First-principles data

With r2SCAN+U, we obtain for HgMnO3 in R-3c a net magnetic moment μ of 0.60 Bohr magnetons per atom.
Calculations on Pd2LuSi2 in I4/mmm, tetragonal with r2SCAN yield a net magnetic moment μ of 0.00 Bohr magnetons per atom.
Calculations on Cd2Ba2I in P63/mmc, hexagonal with r2SCAN+rVV10 yield a net magnetic moment μ of 0.00 Bohr magnetons per atom.
Calculations on Y5Ir3 in P63/mcm with r2SCAN+rVV10 yield a net magnetic moment μ of 0.00 Bohr magnetons per atom.
Calculations on GaPdO2 in R-3m, rhombohedral with r2SCANh yield a net magnetic moment μ of 0.00 Bohr magnetons per atom.
With r2SCAN+rVV10, we obtain for BaSn4Te5 in I4/m a net magnetic moment μ of 0.00 Bohr magnetons per atom.
Calculations on 1T'-TaTe2 in C2/m with r2SCAN yield a net magnetic moment μ of 0.00 Bohr magnetons per atom.
Calculations on Pt2BaRa3 in P3m1, trigonal with r2SCAN yield a net magnetic moment μ of 0.00 Bohr magnetons per atom.
Calculations on PbNa2Se2 in P-3m1, trigonal with r2SCAN+rVV10 yield a net magnetic moment μ of 0.00 Bohr magnetons per atom.
Calculations on W2B7 in P-3m1, trigonal with r2SCAN yield a net magnetic moment μ of 0.00 Bohr magnetons per atom.
With PBEsol, we obtain for ThCuTlTe3 in Cmcm, orthorhombic a net magnetic moment μ of 0.00 Bohr magnetons per atom.
With r2SCAN, we obtain for OsBaB in P4/nmm, tetragonal a net magnetic moment μ of 0.00 Bohr magnetons per atom.